First-principles data

Calculations on Pu3SnC [Pm-3m, No. 221] with DFT (r2SCAN) yield a states at the Fermi level per eV per atom of its element (Pu 6d) of 0.18, a states at the Fermi level per eV per atom of its element (Pu 5f) of 1.60, a states at the Fermi level per eV per atom of its element (Sn 5s) of 0.002, a states at the Fermi level per eV per atom of its element (Sn 5p) of 0.17 and a states at the Fermi level per eV per atom of its element (C 2p) of 0.025.

With r²SCAN+rVV10, we obtain for Sr2SiTe2Se2 [P2_1/m, No. 11] a mean Bader basin volume (Sr) of 20.1 Å³, a mean Bader basin volume (Si) of 11.3 Å³, a mean Bader basin volume (Te) of 45.8 Å³ and a mean Bader basin volume (Se) of 34.3 Å³.

Calculations on Ca3Fe2Cu2As4 [P2/c, No. 13] with DFT (r2SCAN) yield an elastic constant (C44) of 48.3 GPa, an elastic constant (C55) of 40.6 GPa, an elastic constant (C66) of 41.5 GPa, an elastic constant (C15) of -1.7 GPa, an elastic constant (C25) of 6.0 GPa and an elastic constant (C35) of -3.5 GPa.

With DFT (r2SCAN), we obtain for Hf2Pd9Te [P4/mmm] a permittivity at 633 nm (ε1) of 15 and a permittivity at 633 nm (ε2) of 26.

With DFT (r2SCAN), we obtain for europium aluminum borate (EuAl3(BO3)4) [C2, No. 5] a magnetisation of 0.38 T.

With DFT (r2SCAN), we obtain for ZrRhIr [P6_3/mmc, No. 194] a volume of 16.1 Å³ per atom.

Calculations on Sr2ZnIn4Ga3 [P-4m2] with DFT (r2SCAN) yield an electrons per atom (filled shells, Ga 4s) of 1.1, a band centre from the Fermi level (filled shells, Ga 4s) of -6.59 eV, an electrons per atom (filled shells, Ga 4p) of 2.5 and a band centre from the Fermi level (filled shells, Ga 4p) of -3.03 eV.

With r²SCAN+rVV10, we obtain for LiTl3Br4 [Pmn2_1, No. 31] a mean Bader charge (Li) of 0.90 e, a mean Bader charge (Tl) of 0.66 e and a mean Bader charge (Br) of -0.72 e.